Computed values

Formula  System  Method  ∠(Cl–Ru–N)_max [deg]
gaseous RuCl3(NH2)  name: amidotrichlororuthenium  ωB97X-D3(BJ)  116